| Compound | Space group | Case | Theory | Result |
|---|---|---|---|---|
| B2 cobalt monoaluminide | - | same cell size and shape as CoFe | SCAN | electronic DOS in a window of about ±0.2 eV centered on the Fermi energy 0.387 states/eV per atom; near-E_F spin polarization 63.67 %; maximum site-projected spin moment 0.204 μ_B |
| GaInAsSb | R3m | - | PW91 | mean atomic volume 30.1 Å³/atom |
| Ni3Al4 | C2/m | +1% uniaxial strain parallel to [010] | DFT-PBEsol | a-axis length 11.29 angstrom; lattice constant b 3.880 angstrom; c-axis lattice parameter 4.729 angstrom; density 4.786 g/cc; mean nearest-neighbour (NN) spacing 2.394 angstrom; shortest Ni–neighbor distance in the first coordination shell 2.377 angstrom |
| TiMn3O6 | R3 | - | PET-OMat-S (machine-learned potential) | K_0 150 GPa |